Simulation summary

| Compound | Space group | Case | Theory | Remark | Result |
|---|---|---|---|---|---|
| anatase TiO2 | I41/amd | Si interstitial defect | r2SCAN with HSE06 band edges + a hydrogenic model with r2SCAN's band mass | a lower state may be missing; the host's gap is unsure | (+3/+4) transition level above the valence band 3.56 eV; (+3/+4) transition level below the conduction band 0.07 eV; (+2/+3) triple donor level above the valence band 3.59 eV; (+2/+3) triple donor level below the conduction band 0.04 eV; (+1/+2) double donor level above the valence band 3.62 eV; (+1/+2) double donor level below the conduction band 0.02 eV |
| gaseous Ru(O)H | - | name: hydridooxoruthenium | B2GP-PLYP-D3(BJ)//ωB97X-D3(BJ) | not checked against measurements; spin-contaminated | vertical EA 1.03 eV |